Computed values

Task: estimate the DD-PBE0 on r2SCAN geometries result for Al dissolved interstitially in a-SiCN:H with 21% H (charge 0, mean over cells) (remark: not checked against measurements; the glass is a bond-switching model; the guest binds to a flaw of the glass in some cells).
Answer: energy barrier to migrate 10 Å from the most stable site 4.75 eV

Q: What does r2SCAN+rVV10//rev-vdW-DF2 give for Al(CH₃)₃ on RuAl(100) with Al termination and an F precoverage of 14.9 per nm² (1.07 nm² cell) (remark: the same calculation in rev-vdW-DF2 missed its lab check on clean surfaces; the surface itself rearranges; it binds differently on the clean surface)?
A: The change in adsorption energy relative to the clean surface (positive = weaker binding) is 0.86 eV.

Q: What does HSE06 ΔSCF give for a Ga atom (bonded to 1 S at 2.28 Å and 3 As at 2.49 to 2.54 Å; bonded to the added S; 2.5 Å into the In0.5Ga0.5As from the interface) at an As dangling bond (backed by one As, one Ga and one In) with S in place of the As (charge -2; 1.0 Å into the In0.5Ga0.5As from the interface) in a stack of Al₂O₃ on the As-terminated (001) face of In₀.₅Ga₀.₅As (remark: atoms' shifts narrowly missed their lab check; one small model of the interface; the alloy is an ordered stand-in; includes a wider rearrangement of the stack)?
A: The Ga 2p BE shift (reference: mean line position inside defect-free In₀.₅Ga₀.₅As) is -0.54 eV.

Q: What does PBE0-D3(BJ)/SMD//B3LYP-D4 give for the breaking of the Si-Ge bond in a cluster model of SiGe, Si(GeH₃)(SiH₃)(OH)-GeH₃, on reaction with HF in the aqueous phase (3 further explicit waters, etchant at 1 mol/L, associative path) (remark: this method missed its lab check; the change with temperature is unreliable; ωB97M-V's barriers for Ge and SiGe are far above those from measured etch rates)?
A: The log10(k_Eyring/s⁻¹) per bond at 80 °C with 1 mol/L etchant is -0.1.

Task: estimate the r2SCAN meta-GGA result for an In atom (bonded to 6 O; to 5 O without the defect; 2.42 Å from the defect) at interstitial H (charge -1; as a hydroxyl; nearest metals In at 2.4 Å, In at 2.5 Å, In at 2.5 Å, In at 2.9 Å and Ga at 3.2 Å) in amorphous In-Ga oxide (In:Ga = 2:1) (remark: such values missed their lab check, which had only other elements; a learned potential made the glass; it may ionize in a larger cell; metals trap two of the electrons, and in HSE06 such forms are almost never as stable as charge +1; includes a lasting rearrangement of the glass).
Answer: quadrupole coupling constant C_Q of ¹¹⁵In 216 MHz and electric-field-gradient (EFG) asymmetry η 0.53

Task: estimate the optB86b-vdW on r2SCAN geometries result for Au diffusing by the vacancy mechanism in tungsten carbide in No. 187 (on W's site, paired with a vacancy of W) (remark: the same calculation in r2SCAN missed its lab check).
Answer: extrinsic diffusion activation energy (fixed vacancy concentration) 2.96 eV

Q: What does HSE06//r2SCAN+rVV10 give for initially adsorbate-free bixbyite Y₂O₃(111) with 0.5 O per nm² swapped for S (1.94 nm² cell)?
A: The vacuum level shift relative to the unmodified surface, referenced to the electrostatic potential deep in the slab is 0.35 eV.

Task: estimate the HSE06 hybrid DFT result for the Mg_Si-Si_C associate in 4H-silicon carbide (4H polytype, charge +3, spin 1/2, on the quasi-cubic site of C and the quasi-cubic site of Si, about Cs symmetry, nucleus: Mg with 3 C at 2.15 to 2.52 Å and 3 Si at 2.37 to 2.39 Å, part of the defect, 2.37 Å from the atom with the most spin).
Answer: local spin population from Voronoi analysis 0.136 electrons, N_s↑ − N_s↓ in the atom's PAW sphere 0.003 electrons, N_p↑ − N_p↓ in the atom's PAW sphere 0.029 electrons and N_d↑ − N_d↓ in the atom's PAW sphere 0.010 electrons

Q: What does ωB97M-V/SMD//B3LYP-D4 give for Ge cluster model GeH₂(GeH₃)-GeH₃ undergoing Ge-Ge oxidation by HO₂⁻ in water (6 further explicit waters, etchant at 1 mol/L, one-step oxidation) (remark: this method missed its lab check; probably too high, as this functional overestimates saddles with a long O-O bond; ωB97M-V's barriers for Ge and SiGe are far above those from measured etch rates)?
A: The ΔG‡ at 25 °C (maximum rise in G from the reactants or any prior minimum) is 123.7 kJ mol⁻¹, the log10(k_Eyring/s⁻¹) per bond at 25 °C with 1 mol/L etchant is -8.9 and the log_10 of the second-order transition-state theory rate constant per bond in M⁻¹ s⁻¹ (25 °C, dilute limit) is -8.9.

Q: What does HSE06 hybrid DFT give for a complex of one oxygen vacancy and 2 fluorine atoms near the interface of Si₄O₅N₂ on Si(001) (0.6 Å into the Si from interface 2) (remark: one site in one model; a nearby site is lower; a lower state of another sort isn't counted; not checked against measurements)?
A: The binding energy (positive if bound) relative to 2 separate atoms of interstitial F 5.3 Å into the Si (Fermi level at the VBM of Si) is 2.09 eV, the binding energy (positive if bound) relative to 2 separate atoms of interstitial F 5.3 Å into the Si (Fermi level at mid-gap of Si) is 3.21 eV and the binding energy (positive if bound) relative to 2 separate atoms of interstitial F 5.3 Å into the Si (Fermi level at the CBM of Si) is 3.50 eV.

Task: estimate the HSE06 hybrid DFT result for In on Zr's site in monoclinic ZrO2 in P21/c (charge +1, spin 1, about C1 symmetry, nucleus: O with 3 Zr at 2.05 to 2.18 Å, 2.7 Å from the atom with the most spin) (remark: a lower, rearranged state exists).
Answer: ¹⁷O A_iso -5.95 MHz, ¹⁷O dipolar hyperfine coupling T (A∥ = a_iso + 2T) -6.09 MHz, ¹⁷O nuclear quadrupole coupling e²Qq/h -1.48 MHz, EFG asymmetry (V_xx − V_yy)/V_zz 0.53, local spin population from Voronoi analysis 0.070 electrons and N_s↑ − N_s↓ in the atom's PAW sphere 0.002 electrons

Q: What does PW6B95-D3(BJ)//ωB97X-D3(BJ) give for gas-phase ligand exchange between NiCl₂ and SiH₂Cl₂ to form NiHCl and SiHCl₃ (remark: not checked against measurements)?
A: The enthalpy of reaction at 298 K is 55.1 kJ mol⁻¹.